First-principles data

Crystal; Space group; System; Method; Remark; Result
B19 MoRh; -; orientation-averaged, single crystal, diffuse surface scattering (p = 0); PBEsol + a Boltzmann size-effect model; "not checked against measurements; its bulk resistivity comes from a calculation that missed its lab check; the lattice has imaginary phonons at 295 K in one or more functionals"; "ρ(295 K) of a square wire, w = h = 5 nm 24.1 μΩ-cm; ρ(295 K) of a square wire, w = h = 10 nm 17.3 μΩ-cm; ρ(295 K) of a square wire, w = h = 20 nm 13.8 μΩ-cm; ρ(295 K) of a square wire, w = h = 50 nm 11.9 μΩ-cm"
D022-TiGa₃; I4/mmm; (111) surface orientation, in-plane transport direction orthogonal to [11̄0], no grain boundaries, purely diffuse surface scattering; r2SCAN + a Boltzmann size-effect model; "not checked against measurements; its bulk resistivity comes from a calculation that missed its lab check"; "ρ(295 K) of a square wire, w = h = 5 nm 39.9 μΩ-cm; ρ(295 K) of a square wire, w = h = 10 nm 26.2 μΩ-cm; ρ(295 K) of a square wire, w = h = 20 nm 19.2 μΩ-cm"
MAX-phase V₂GaC; -; (101̄1) surface orientation, in-plane transport direction orthogonal to [1̄21̄0], no grain boundaries, purely diffuse surface scattering; r2SCAN + a Boltzmann size-effect model; "not checked against measurements; its bulk resistivity comes from a calculation that missed its lab check"; "ρ(295 K) of a square wire, w = h = 5 nm 81.9 μΩ-cm; ρ(295 K) of a square wire, w = h = 10 nm 61.5 μΩ-cm; ρ(295 K) of a square wire, w = h = 20 nm 51.0 μΩ-cm"
L10 PdCd; -; orientation-averaged, single crystal, diffuse surface scattering (p = 0); RPBE + a Boltzmann size-effect model; "not checked against measurements; its bulk resistivity comes from a calculation that missed its lab check"; "ρ(295 K) of a square wire, w = h = 5 nm 29.9 μΩ-cm; ρ(295 K) of a square wire, w = h = 10 nm 17.2 μΩ-cm; ρ(295 K) of a square wire, w = h = 20 nm 10.6 μΩ-cm; ρ(295 K) of a square wire, w = h = 50 nm 6.62 μΩ-cm"
MgCuSn; F4̄3m; (110) surface orientation, in-plane transport direction orthogonal to [11̄0], no grain boundaries, purely diffuse surface scattering; r2SCAN + a Boltzmann size-effect model; "not checked against measurements; its bulk resistivity comes from a calculation that missed its lab check"; "ρ(295 K) of a square wire, w = h = 5 nm 25.4 μΩ-cm; ρ(295 K) of a square wire, w = h = 10 nm 15.9 μΩ-cm; ρ(295 K) of a square wire, w = h = 20 nm 10.9 μΩ-cm"
NiAs-type nickel bismuthide; -; (112̄0) surface orientation, in-plane transport direction orthogonal to [0001], no grain boundaries, purely diffuse surface scattering; r2SCAN + a Boltzmann size-effect model; "not checked against measurements; its bulk resistivity comes from a calculation that missed its lab check"; "ρ(295 K) of a square wire, w = h = 5 nm 28.0 μΩ-cm; ρ(295 K) of a square wire, w = h = 10 nm 18.7 μΩ-cm; ρ(295 K) of a square wire, w = h = 20 nm 13.9 μΩ-cm"
Nb2B3; Cmcm; averaged over orientations, single crystal with fully diffuse surfaces; RPBE + a Boltzmann size-effect model; "not checked against measurements; its bulk resistivity comes from a calculation that missed its lab check"; "ρ(295 K) of a square wire, w = h = 5 nm 35.7 μΩ-cm; ρ(295 K) of a square wire, w = h = 10 nm 24.1 μΩ-cm; ρ(295 K) of a square wire, w = h = 20 nm 18.2 μΩ-cm; ρ(295 K) of a square wire, w = h = 50 nm 14.8 μΩ-cm"
B20 PtAl; P213; (001) top surface, current in that plane and perpendicular to [100], single crystal with fully diffuse surfaces; r2SCAN + a Boltzmann size-effect model; "not checked against measurements; its bulk resistivity comes from a calculation that missed its lab check; leaves out conduction by topological surface states"; "ρ(295 K) of a square wire, w = h = 5 nm 97.6 μΩ-cm; ρ(295 K) of a square wire, w = h = 10 nm 62.1 μΩ-cm; ρ(295 K) of a square wire, w = h = 20 nm 42.8 μΩ-cm"
ZrGa2-type Al₂Ti; -; top-surface normal (100), J in the surface plane, J ⊥ [001], single crystal, p = 0, b > a setting; r2SCAN + a Boltzmann size-effect model; "not checked against measurements; its bulk resistivity comes from a calculation that missed its lab check"; "ρ(295 K) of a square wire, w = h = 5 nm 68.2 μΩ-cm; ρ(295 K) of a square wire, w = h = 10 nm 41.7 μΩ-cm; ρ(295 K) of a square wire, w = h = 20 nm 28.5 μΩ-cm"
Mg₂Cu; Fddd; (001) top surface, in-plane current perpendicular to [110], single crystal, fully diffuse surfaces, axes chosen so that a < b < c; r2SCAN + a Boltzmann size-effect model; "not checked against measurements; its bulk resistivity comes from a calculation that missed its lab check"; "ρ(295 K) of a square wire, w = h = 5 nm 31.4 μΩ-cm; ρ(295 K) of a square wire, w = h = 10 nm 18.5 μΩ-cm; ρ(295 K) of a square wire, w = h = 20 nm 11.9 μΩ-cm"
LuPdIn; P-62m; (11-20) top surface, current along [0001], single crystal with fully diffuse surfaces; r2SCAN + a Boltzmann size-effect model; "not checked against measurements; its bulk resistivity comes from a calculation that missed its lab check; the phonons aren't converged"; "ρ(295 K) of a square wire, w = h = 5 nm 32.6 μΩ-cm; ρ(295 K) of a square wire, w = h = 10 nm 28.8 μΩ-cm; ρ(295 K) of a square wire, w = h = 20 nm 27.0 μΩ-cm"
WRh₃; P6₃/mmc; (101̄1) surface orientation, in-plane transport direction orthogonal to [1̄21̄0], no grain boundaries, purely diffuse surface scattering; r2SCAN + a Boltzmann size-effect model; "not checked against measurements; its bulk resistivity comes from a calculation that missed its lab check"; "ρ(295 K) of a square wire, w = h = 5 nm 46.1 μΩ-cm; ρ(295 K) of a square wire, w = h = 10 nm 33.4 μΩ-cm; ρ(295 K) of a square wire, w = h = 20 nm 27.0 μΩ-cm"
Heusler LuCu₂In; -; (001) surface orientation, in-plane transport direction orthogonal to [110], no grain boundaries, purely diffuse surface scattering; r2SCAN + a Boltzmann size-effect model; "not checked against measurements; its bulk resistivity comes from a calculation that missed its lab check"; "ρ(295 K) of a square wire, w = h = 5 nm 46.0 μΩ-cm; ρ(295 K) of a square wire, w = h = 10 nm 29.2 μΩ-cm; ρ(295 K) of a square wire, w = h = 20 nm 21.0 μΩ-cm"
rock-salt tin monophosphide; -; orientation-averaged, single crystal, diffuse surface scattering (p = 0); r2SCAN + SOC + a Boltzmann size-effect model; "not checked against measurements; its bulk resistivity comes from a calculation that missed its lab check"; "ρ(295 K) of a square wire, w = h = 5 nm 28.7 μΩ-cm; ρ(295 K) of a square wire, w = h = 10 nm 18.7 μΩ-cm; ρ(295 K) of a square wire, w = h = 20 nm 13.7 μΩ-cm; ρ(295 K) of a square wire, w = h = 50 nm 10.9 μΩ-cm"
MoPt₂; Immm; (111) surface orientation, in-plane transport direction orthogonal to [11̄0], no grain boundaries, purely diffuse surface scattering; PBEsol + a Boltzmann size-effect model; "not checked against measurements; its bulk resistivity comes from a calculation that missed its lab check; the lattice has imaginary phonons at 295 K in one or more functionals"; "ρ(295 K) of a square wire, w = h = 5 nm 58.6 μΩ-cm; ρ(295 K) of a square wire, w = h = 10 nm 40.8 μΩ-cm; ρ(295 K) of a square wire, w = h = 20 nm 32.0 μΩ-cm"
Au₂TiAl; Fm3̄m; (111) surface orientation, in-plane transport direction orthogonal to [101̄], no grain boundaries, purely diffuse surface scattering; RPBE + a Boltzmann size-effect model; "not checked against measurements; its bulk resistivity comes from a calculation that missed its lab check; the lattice has imaginary phonons at 295 K in one or more functionals"; "ρ(295 K) of a square wire, w = h = 5 nm 76.4 μΩ-cm; ρ(295 K) of a square wire, w = h = 10 nm 63.3 μΩ-cm; ρ(295 K) of a square wire, w = h = 20 nm 57.1 μΩ-cm"
LiPd; P6̄m2; orientation-averaged, single crystal, diffuse surface scattering (p = 0); RPBE + a Boltzmann size-effect model; "not checked against measurements; its bulk resistivity comes from a calculation that missed its lab check"; "ρ(295 K) of a square wire, w = h = 5 nm 42.1 μΩ-cm; ρ(295 K) of a square wire, w = h = 10 nm 23.5 μΩ-cm; ρ(295 K) of a square wire, w = h = 20 nm 14.0 μΩ-cm; ρ(295 K) of a square wire, w = h = 50 nm 8.23 μΩ-cm"
fcc rhodium metal; -; (110) surface orientation, [11̄0] transport direction, no grain boundaries, purely diffuse surface scattering; r2SCAN + a Boltzmann size-effect model; not checked against measurements; "ρ(295 K) of a square wire, w = h = 5 nm 9.97 μΩ-cm; ρ(295 K) of a square wire, w = h = 10 nm 7.27 μΩ-cm; ρ(295 K) of a square wire, w = h = 20 nm 5.87 μΩ-cm"
C49 hafnium disilicide; -; (001) surface orientation, in-plane transport direction orthogonal to [100], no grain boundaries, purely diffuse surface scattering; r2SCAN + a Boltzmann size-effect model; "not checked against measurements; its bulk resistivity comes from a calculation that missed its lab check"; "ρ(295 K) of a square wire, w = h = 5 nm 130 μΩ-cm; ρ(295 K) of a square wire, w = h = 10 nm 83.0 μΩ-cm; ρ(295 K) of a square wire, w = h = 20 nm 59.0 μΩ-cm"
B2 ScAg; -; (111) surface orientation, in-plane transport direction orthogonal to [101̄], no grain boundaries, purely diffuse surface scattering; r2SCAN + a Boltzmann size-effect model; "not checked against measurements; its bulk resistivity comes from a calculation that missed its lab check"; "ρ(295 K) of a square wire, w = h = 5 nm 40.3 μΩ-cm; ρ(295 K) of a square wire, w = h = 10 nm 29.0 μΩ-cm; ρ(295 K) of a square wire, w = h = 20 nm 23.8 μΩ-cm"
Cu2Al3; P-3m1; averaged over orientations, single crystal with fully diffuse surfaces; PBEsol + a Boltzmann size-effect model; "not checked against measurements; its bulk resistivity comes from a calculation that missed its lab check"; "ρ(295 K) of a square wire, w = h = 5 nm 33.8 μΩ-cm; ρ(295 K) of a square wire, w = h = 10 nm 20.6 μΩ-cm; ρ(295 K) of a square wire, w = h = 20 nm 13.8 μΩ-cm; ρ(295 K) of a square wire, w = h = 50 nm 9.76 μΩ-cm"
NbRh; Pmma; (011) top surface, current along [01-1], single crystal with fully diffuse surfaces; PBEsol + a Boltzmann size-effect model; "not checked against measurements; its bulk resistivity comes from a calculation that missed its lab check; the lattice has imaginary phonons at 295 K in one or more functionals"; "ρ(295 K) of a square wire, w = h = 5 nm 40.6 μΩ-cm; ρ(295 K) of a square wire, w = h = 10 nm 33.5 μΩ-cm; ρ(295 K) of a square wire, w = h = 20 nm 30.1 μΩ-cm"
MgPd5P; P4/mmm; averaged over orientations, single crystal with fully diffuse surfaces; PBEsol + a Boltzmann size-effect model; "not checked against measurements; its bulk resistivity comes from a calculation that missed its lab check"; "ρ(295 K) of a square wire, w = h = 5 nm 52.1 μΩ-cm; ρ(295 K) of a square wire, w = h = 10 nm 32.2 μΩ-cm; ρ(295 K) of a square wire, w = h = 20 nm 21.9 μΩ-cm; ρ(295 K) of a square wire, w = h = 50 nm 15.8 μΩ-cm"
delta-Pd₂Al₃; -; (101̄0) surface orientation, [1̄21̄0] transport direction, no grain boundaries, purely diffuse surface scattering; r2SCAN + a Boltzmann size-effect model; "not checked against measurements; its bulk resistivity comes from a calculation that missed its lab check"; "ρ(295 K) of a square wire, w = h = 5 nm 30.0 μΩ-cm; ρ(295 K) of a square wire, w = h = 10 nm 17.9 μΩ-cm; ρ(295 K) of a square wire, w = h = 20 nm 11.7 μΩ-cm"
rock-salt zirconium monophosphide; -; orientation-averaged, single crystal, diffuse surface scattering (p = 0); RPBE + a Boltzmann size-effect model; "not checked against measurements; its bulk resistivity comes from a calculation that missed its lab check"; "ρ(295 K) of a square wire, w = h = 5 nm 48.3 μΩ-cm; ρ(295 K) of a square wire, w = h = 10 nm 38.3 μΩ-cm; ρ(295 K) of a square wire, w = h = 20 nm 33.6 μΩ-cm; ρ(295 K) of a square wire, w = h = 50 nm 31.0 μΩ-cm"
Ni3Sn; Pmmn; (010) top surface, current along [100], single crystal with fully diffuse surfaces, with the a axis shorter than b; r2SCAN + a Boltzmann size-effect model; "not checked against measurements; its bulk resistivity comes from a calculation that missed its lab check"; "ρ(295 K) of a square wire, w = h = 5 nm 23.1 μΩ-cm; ρ(295 K) of a square wire, w = h = 10 nm 14.9 μΩ-cm; ρ(295 K) of a square wire, w = h = 20 nm 10.7 μΩ-cm"
V₃B₄; Immm; (010) surface orientation, [100] transport direction, no grain boundaries, purely diffuse surface scattering; r2SCAN + a Boltzmann size-effect model; "not checked against measurements; its bulk resistivity comes from a calculation that missed its lab check"; "ρ(295 K) of a square wire, w = h = 5 nm 24.2 μΩ-cm; ρ(295 K) of a square wire, w = h = 10 nm 16.1 μΩ-cm; ρ(295 K) of a square wire, w = h = 20 nm 12.1 μΩ-cm"
TiSi2-type titanium digermanide; -; (100) surface on top, [011] current flow, single-crystal, purely diffuse surfaces, axes labelled a shortest, c longest; r2SCAN + a Boltzmann size-effect model; "not checked against measurements; its bulk resistivity comes from a calculation that missed its lab check"; "ρ(295 K) of a square wire, w = h = 5 nm 52.6 μΩ-cm; ρ(295 K) of a square wire, w = h = 10 nm 32.9 μΩ-cm; ρ(295 K) of a square wire, w = h = 20 nm 23.1 μΩ-cm"
A15 Mo₃Al; Pm3̄n; orientation-averaged, single crystal, diffuse surface scattering (p = 0); RPBE + a Boltzmann size-effect model; "not checked against measurements; its bulk resistivity comes from a calculation that missed its lab check"; "ρ(295 K) of a square wire, w = h = 5 nm 51.3 μΩ-cm; ρ(295 K) of a square wire, w = h = 10 nm 36.7 μΩ-cm; ρ(295 K) of a square wire, w = h = 20 nm 29.5 μΩ-cm; ρ(295 K) of a square wire, w = h = 50 nm 25.5 μΩ-cm"
CrB-type tungsten monoboride; -; (010) surface orientation, in-plane transport direction orthogonal to [001], no grain boundaries, purely diffuse surface scattering; r2SCAN + a Boltzmann size-effect model; "not checked against measurements; its bulk resistivity comes from a calculation that missed its lab check"; "ρ(295 K) of a square wire, w = h = 5 nm 37.4 μΩ-cm; ρ(295 K) of a square wire, w = h = 10 nm 26.8 μΩ-cm; ρ(295 K) of a square wire, w = h = 20 nm 21.5 μΩ-cm"
YCu₂Si₂; I4/mmm; (111) surface orientation, [11̄0] transport direction, no grain boundaries, purely diffuse surface scattering; r2SCAN + a Boltzmann size-effect model; "not checked against measurements; its bulk resistivity comes from a calculation that missed its lab check"; "ρ(295 K) of a square wire, w = h = 5 nm 34.5 μΩ-cm; ρ(295 K) of a square wire, w = h = 10 nm 22.3 μΩ-cm; ρ(295 K) of a square wire, w = h = 20 nm 16.1 μΩ-cm"
θ-TaN; P-6m2; (11-20) top surface, current in that plane and perpendicular to [0001], single crystal with fully diffuse surfaces; r2SCAN + a Boltzmann size-effect model; "not checked against measurements; its bulk resistivity comes from a calculation that missed its lab check"; "ρ(295 K) of a square wire, w = h = 5 nm 379 μΩ-cm; ρ(295 K) of a square wire, w = h = 10 nm 212 μΩ-cm; ρ(295 K) of a square wire, w = h = 20 nm 124 μΩ-cm"